titanium orthosilicate (space group Cmmm, no. 65) by PBEsol+U => hole mass (harmonic mean over directions) 1.680 m_e
Ca<sub>2</sub>TeO<sub>5</sub> (space group C2/c, no. 15), in the Pb<sub>2</sub>TeO<sub>5</sub> lattice by PBEsol => electron effective mass 0.44 m_e
HfCoNi2Si4 (space group Pm) by PBE => shortest distance from Hf to its first shell of neighbours 2.731 Å, longest distance from Hf to its first shell of neighbours 3.447 Å
CoAl (space group Pm-3m), on the lattice of IrAl by LDA => density of states within about 0.2 eV of the Fermi level 0.610 states/eV per atom, mean Fermi velocity 2.708 10⁵ m/s, largest spin moment on one atom 0.000 μB
GaAl<sub>4</sub>Sb<sub>5</sub> (space group Imm2, no. 44), (100) plane strained biaxially by +1.5% by PET-MAD-S 1.6 (machine-learned potential) => energy relative to the unstrained cell 4.168 meV/atom, mean in-plane stress, positive in tension 1.498 GPa
Ta2V3Mo3 (space group Pmm2) by PBE => lattice constant a 3.143 Å, lattice constant b 4.503 Å, lattice constant c 8.782 Å, density 10.72 g/cm³, mean distance to the nearest neighbour 2.655 Å
Sc<sub>2</sub>InN<sub>3</sub> (space group Immm, no. 71) by PBEsol (remark: doubtful) => hole mass (harmonic mean over directions) 0.593 m_e
B<sub>3</sub>P<sub>2</sub>As (space group I-4m2, no. 119), -0.5% uniaxial strain parallel to [100] by HSE06@PBE => calculated band gap 1.81 eV
InB<sub>5</sub>AsSb<sub>5</sub> (space group Cm, no. 8) by r²SCAN => mean distance from the B site to its 4 nearest neighbours 2.285 Å
germanium monosulfide (space group R3m, no. 160) by PBEsol (remark: doubtful: it includes the strain energy of another functional's geometry) => formation energy -0.29 eV/atom [measured: GeS (Pnma): formation enthalpy -69 kJ/mol (298 K)]
TiPdZn2 (space group P4/mmm), -0.8% biaxial strain in the (100) plane by PBE => density of states within about 0.2 eV of the Fermi level 0.794 states/eV per atom, mean Fermi velocity 3.453 10⁵ m/s
InGaNSb (space group R3m, no. 160), (0001) plane strained biaxially by +2.4% by MACE-MPA-0 (machine-learned potential) => volume 22.9 Å³/atom
Bi<sub>6</sub>Se<sub>2</sub>Te<sub>7</sub> (space group C2/m, no. 12) by r2SCAN+D3(BJ) => hole mass (harmonic mean over directions) 0.204 m_e
GaAl<sub>2</sub>N<sub>3</sub> (space group Immm, no. 71), +1.6% uniaxial strain parallel to [100] by LDA (remark: doubtful) => electron effective mass 0.37 m_e
CuPt-ordered InGaSb<sub>2</sub> by r²SCAN (remark: doubtful: so small a gap may close between the k-points) => calculated band gap 0.02 eV [measured: Ga0.5In0.5Sb (alloy, F-43m): band gap 0.34 eV]
AuAg<sub>2</sub>Pb<sub>2</sub> (space group Cmce, no. 64) by PBE (remark: doubtful) => density of states within about 0.2 eV of the Fermi level 0.330 states/eV per atom
LaScTa2O8 (space group #8) by BLYP (remark: doubtful: it includes the strain energy of another functional's geometry) => formation energy -3.37 eV/atom
MnSnSe<sub>3</sub> (space group R3, no. 146), -2% uniaxial strain parallel to [0001] by r²SCAN => density of states within about 0.2 eV of the Fermi level 0.432 states/eV per atom, spin polarisation near the Fermi level 38.06 %, largest spin moment on one atom 4.211 μB
Sn2CGe (space group R3m) by PBE (remark: doubtful) => mean Fermi velocity 4.554 10⁵ m/s
Cr2O3 (space group R-3c) by PBE => largest spin moment on one atom 2.528 μB [measured: ordered moment 2.76 μB (corundum, for Cr, extrapolated to 0 K)]
Sc<sub>2</sub>GaN<sub>3</sub> (space group P-3m1, no. 164), in the Sc<sub>2</sub>AlN<sub>3</sub> lattice by PBEsol => calculated smallest direct gap 1.826 eV
cubic barium zirconate (space group Pm-3m, no. 221), (001) plane strained biaxially by +0.75% by LDA => static dielectric constant 62.1 [measured: unstrained BaZrO3 (Pm-3m): static permittivity 40 (ceramic, at 7 GHz)]
Ag<sub>2</sub>AlInTe<sub>4</sub> (space group I-4, no. 82) by PBE => volume 33.0 Å³/atom
NbVS2Se2 (space group P3m1), at 1.5 GPa by PBE+D3(BJ) => density of states within about 0.2 eV of the Fermi level 0.609 states/eV per atom, spin polarisation near the Fermi level -6.23 %, largest spin moment on one atom 0.769 μB